DFT results

Calculations on Nb at the Σ7 (21-30)[0001] symmetric tilt grain boundary in hcp Ru (substituting for Ru 1.1 Å from the boundary plane, one solute atom per 0.61 nm²) with r2SCAN (remark: this method missed its lab check) yield a segregation energy relative to a substitutional site in bulk Ru (negative = favorable segregation) of -0.57 eV.